When CaFeSn2O6 (calcium iron tin oxide) [P4_2/nmc] (evaluated at temperature T = 600 K) is calculated with r2SCAN+U, the lattice thermal conductivity is 2.5 W/m-K, the lattice thermal conductivity κ_pure of isotopically pure material is 2.5 W/m-K, the phonon thermal conductivity for a grain size of 100 nm is 2.2 W/m-K, the thermal diffusivity due to phonons is 0.75 mm²/s, the CV/V is 3.27 MJ/(m³ K) and the heat-capacity-weighted anharmonic phonon linewidth as a percentage of frequency is 6.3.
When electron carriers in BaP2 (barium phosphide) [P2_1/c] is calculated with r2SCAN + SOC (remark: The undoped crystal's own electrons and holes change the coefficient by 10 μV/K or more up to 10¹⁹ per cm³ at 900 K, and the second set's often at heavier doping and lower temperature too. Those values hang on the gap, and on giving electrons and holes the same relaxation time. r2SCAN usually makes a gap too narrow. HSE06 gives these bands a gap of 1.12 eV), the thermoelectric power at 900 K and a carrier density of 1e+18 cm⁻³ is -314 μV/K, the thermoelectric power at 900 K and a carrier density of 1e+19 cm⁻³ is -382 μV/K, the thermoelectric power at 900 K and a carrier density of 1e+20 cm⁻³ is -210 μV/K and the thermoelectric power at 900 K and a carrier density of 1e+21 cm⁻³ is -95 μV/K.
When Sr3SeS2 [P-3m1] is calculated with r2SCAN+rVV10, the average volume per atom is 28 Å³ per atom.
When CuMg2(AsO4)2 [P-1] is calculated with r²SCAN, the rms displacement of As along the a axis at 298 K is 0.066 Å, the root mean square displacement (RMSD) of As along the crystallographic b axis at 298 K is 0.072 Å, the root-mean-square displacement of arsenic along the c axis at 298 K is 0.072 Å, the rms displacement of O along the a axis at 298 K is 0.090 Å, the root mean square displacement (RMSD) of O along the crystallographic b axis at 298 K is 0.092 Å and the root-mean-square displacement of oxygen along the c axis at 298 K is 0.098 Å.
We ran r²SCAN on Na2PdC2 (sodium palladium carbide) [P-3m1] and found that its fixed-lattice dE_CBM/dT at room temperature is 0.00 meV/K, its zero-point renormalization of the conduction band minimum at fixed lattice parameters is -19 meV and its conduction band edge shift at room temperature (fixed lattice) is -18 meV.
When Ag3VO4 [I-42m] is calculated with HSE06, the high-frequency dielectric constant is 4.36, the index of refraction (n) is 2.09, the linear birefringence is 0.010, the reflectance R (hν < Eg) is 0.124 and the electronic polarizability is 15.3 Å³ per formula unit.
We ran r2SCAN+rVV10 on KHo2CuSe4 (potassium holmium copper selenide) [Cmcm] (evaluated at temperature T = 600 K) and found that its cubic anharmonic force as a percentage of the harmonic force at classical thermal displacements is 30, its percentage contribution of four-phonon processes to the scattering of heat-carrying phonons is 21 and its coherence contribution to lattice thermal conductivity in percent is 17.
We ran r²SCAN on Sr2Zn2Sb2O [P6_3/mmc] and found that its formation energy is -1.3 eV atom⁻¹.